DFT results

compound; symmetry; method; result
CrRhSe₄; C2/m, No. 12; r²SCAN + SOC; "chromium orbital moment m_orb for the [−0.30 0 1] spin direction -0.014 μB; rhodium orbital moment m_orb for the [−0.30 0 1] spin direction 0.001 μB; μ_orb of Cr (spins ∥ b) -0.016 μB; μ_orb of Rh (spins ∥ b) 0.002 μB"
RbMnSe₂; I4̄m2, No. 119; r²SCAN + SOC; "orbital moment μ_L of Mn for spins parallel to the c axis 0.030 μB; orbital moment μ_L of Se for spins parallel to the c axis 0.023 μB; Mn orbital magnetic moment (spin quantization axis along a) 0.027 μB; Se orbital magnetic moment (spin quantization axis along a) 0.028 μB"
Co₂Rh₃Pt₂; Cmmm, No. 65; r²SCAN + SOC; "orbital moment μ_L of Co for spins parallel to the c axis 0.065 μB; orbital moment μ_L of Pt for spins parallel to the c axis 0.088 μB; μ_orb of Co (spins ∥ b) 0.067 μB; μ_orb of Pt (spins ∥ b) 0.073 μB"
CrTeBr; P3m1; r²SCAN + SOC; "orbital moment μ_L of Cr for spins parallel to the c axis 0.017 μB; orbital moment μ_L of Te for spins parallel to the c axis 0.025 μB; Cr orbital magnetic moment (spin quantization axis along a) 0.017 μB; Te orbital magnetic moment (spin quantization axis along a) 0.031 μB"
RaCrS₂; P4/nmm, No. 129; r²SCAN + SOC; Cr orbital magnetic moment (spin quantization axis along a) -0.012 μB
shandite-type Ni₃Tl₂S₂; -; r²SCAN + SOC; "orbital moment μ_L of Ni for spins parallel to the c axis 0.019 μB; Ni orbital magnetic moment (spin quantization axis along a) 0.015 μB"
Sr₂MnPt₃Si₄; P4̄m2, No. 115; r²SCAN + SOC; "orbital moment μ_L of Mn for spins parallel to the c axis 0.003 μB; Mn orbital magnetic moment (spin quantization axis along a) 0.009 μB"
Fe₂Pt₈Zn; C2/m, No. 12; r²SCAN + SOC; "μ_orb of Fe (spins ∥ b) 0.059 μB; iron orbital moment m_orb for the [−0.02 0 1] spin direction 0.070 μB"
GdAlO₃ (gadolinium orthoaluminate); Imma, No. 74; r²SCAN + SOC; "orbital moment μ_L of Gd for spins parallel to the c axis 0.015 μB; Gd orbital magnetic moment (spin quantization axis along a) 0.014 μB"
Ca₂Ni₁₅Cu₂; R3̄m, No. 166; r²SCAN + SOC; "orbital moment μ_L of Ca for spins parallel to the c axis -0.002 μB; Ca orbital magnetic moment (spin quantization axis along a) -0.001 μB"
MnNb₂S₆; C2/m, No. 12; r²SCAN + SOC; "manganese orbital moment m_orb for the [−0.01 1 −0.01] spin direction 0.003 μB; manganese orbital moment m_orb for the [0.52 0.09 1] spin direction 0.019 μB"
CrRh₂Au; P4/mmm, No. 123; r²SCAN + SOC; "orbital moment μ_L of Cr for spins parallel to the c axis 0.001 μB; Cr orbital magnetic moment (spin quantization axis along a) 0.024 μB"
MnRhPdIn; I4̄m2, No. 119; r²SCAN + SOC; "orbital moment μ_L of Mn for spins parallel to the c axis 0.019 μB; Mn orbital magnetic moment (spin quantization axis along a) 0.017 μB"
FePdAu₂; P4/mmm, No. 123; r²SCAN + SOC; "orbital moment μ_L of Fe for spins parallel to the c axis 0.038 μB; orbital moment μ_L of Pd for spins parallel to the c axis 0.012 μB; Fe orbital magnetic moment (spin quantization axis along [110]) 0.001 μB; Pd orbital magnetic moment (spin quantization axis along [110]) 0.001 μB"
SrMg₂CrH₈; P3̄m1, No. 164; r²SCAN + SOC; "orbital moment μ_L of Cr for spins parallel to the c axis 0.013 μB; Cr orbital magnetic moment (spin quantization axis along a) -0.003 μB"
CrMnB; C2/c, No. 15; r²SCAN + SOC; "chromium orbital moment m_orb for the [0.44 0 1] spin direction -0.004 μB; manganese orbital moment m_orb for the [0.44 0 1] spin direction 0.017 μB; μ_orb of Cr (spins ∥ b) -0.006 μB; μ_orb of Mn (spins ∥ b) 0.013 μB"
Zr₂CrPd; P4/mmm, No. 123; r²SCAN + SOC; "orbital moment μ_L of Zr for spins parallel to the c axis -0.011 μB; Zr orbital magnetic moment (spin quantization axis along a) -0.010 μB"
CrBe2; P63/mmc; r²SCAN + SOC; "orbital moment μ_L of Cr for spins parallel to the c axis -0.007 μB; Cr orbital magnetic moment (spin quantization axis along a) -0.008 μB"
Ca₃FeN₃; Cmcm, No. 63; r²SCAN + SOC; Fe orbital magnetic moment (spin quantization axis along a) 0.031 μB
Nb₄MnPt₅; P4/mmm, No. 123; r²SCAN + SOC; "orbital moment μ_L of Mn for spins parallel to the c axis 0.023 μB; Mn orbital magnetic moment (spin quantization axis along a) 0.022 μB"
Ta₂CoAs; P2₁/m, No. 11; r²SCAN + SOC; cobalt orbital moment m_orb for the [−0.09 0 1] spin direction 0.057 μB
V₃CrNi₁₂; P4/mmm, No. 123; r²SCAN + SOC; "orbital moment μ_L of Cr for spins parallel to the c axis 0.004 μB; Cr orbital magnetic moment (spin quantization axis along a) 0.002 μB"
MgMnIr4Ga2; P4/mmm; r²SCAN + SOC; Ir orbital magnetic moment (spin quantization axis along a) 0.003 μB
ZrMoO₄; I4₁/amd, No. 141; r²SCAN + SOC; "orbital moment μ_L of Mo for spins parallel to the c axis -0.067 μB; orbital moment μ_L of O for spins parallel to the c axis 0.002 μB; Mo orbital magnetic moment (spin quantization axis along a) -0.063 μB; O orbital magnetic moment (spin quantization axis along a) 0.002 μB"
Ti₂FePt; P4/mmm, No. 123; r²SCAN + SOC; "orbital moment μ_L of Fe for spins parallel to the c axis 0.031 μB; Fe orbital magnetic moment (spin quantization axis along a) 0.036 μB"
V₃Ru₂Rh; P4/mmm, No. 123; r²SCAN + SOC; "orbital moment μ_L of Ru for spins parallel to the c axis 0.016 μB; orbital moment μ_L of Rh for spins parallel to the c axis 0.005 μB; Ru orbital magnetic moment (spin quantization axis along a) 0.018 μB; Rh orbital magnetic moment (spin quantization axis along a) -0.001 μB"
CdTcF₆; R3̄, No. 148; r²SCAN + SOC; "orbital moment μ_L of Tc for spins parallel to the c axis -0.054 μB; orbital moment μ_L of F for spins parallel to the c axis 0.003 μB; Tc orbital magnetic moment (spin quantization axis along a) -0.056 μB; F orbital magnetic moment (spin quantization axis along a) 0.003 μB"
Tl₂MnCl₄; P2₁/m, No. 11; r²SCAN + SOC; "manganese orbital moment m_orb for the [1 0 −0.05] spin direction 0.005 μB; μ_orb of Mn (spins ∥ b) 0.006 μB"
Hf2Co2Ir2GaAl; P-4m2; r²SCAN + SOC; "orbital moment μ_L of Co for spins parallel to the c axis 0.044 μB; orbital moment μ_L of Ir for spins parallel to the c axis 0.024 μB; Co orbital magnetic moment (spin quantization axis along a) 0.043 μB; Ir orbital magnetic moment (spin quantization axis along a) 0.008 μB"
V₆FeGa; Amm2, No. 38; r²SCAN + SOC; "μ_orb of Fe (spins ∥ b) 0.034 μB; Fe orbital magnetic moment (spin quantization axis along a) 0.036 μB"
NbMnPd14; P4/mmm; r²SCAN + SOC; "orbital moment μ_L of Mn for spins parallel to the c axis 0.015 μB; Nb orbital magnetic moment (spin quantization axis along a) 0.002 μB; Mn orbital magnetic moment (spin quantization axis along a) 0.016 μB"
FeCo₅In₄; P4/mmm, No. 123; r²SCAN + SOC; "orbital moment μ_L of Fe for spins parallel to the c axis 0.050 μB; Fe orbital magnetic moment (spin quantization axis along a) 0.050 μB"